{"compound": "rock-salt LiCl", "space_group": "Fm3̄m", "system": "(110) surface plane, 14.3 Å thick film", "method": "TPSS", "electron affinity χ [eV]": 1.28}
{"compound": "Bi₂As₂Se₃Te₃", "system": "2D form", "method": "DFT-PBEsol", "remark": "doubtful", "electron affinity χ [eV]": 4.88}
{"compound": "ordered Sb₂Se₀.₅Te₂.₅", "space_group": "C2/m", "system": "2D form, 2 layers thick", "method": "PBE+D3(BJ)", "electron affinity χ [eV]": 4.35}
{"compound": "CuPt-ordered InGaP2", "space_group": "R3m", "system": "(11-20) surface, 4.1 Å film", "method": "PW91", "electron affinity χ [eV]": 3.47}